| crystal | space group | system | method | remark | result |
|---|---|---|---|---|---|
| SrZn2AlSi | Imm2 | - | HSEsol | - | lowest optical phonon at the zone centre (negative if imaginary) 109.0 cm⁻¹ |
| Cu₂Ta₃ | I4/mmm | on the lattice of V3Cu2 | r²SCAN | without LO-TO splitting | highest zone-center phonon 295 cm-1 |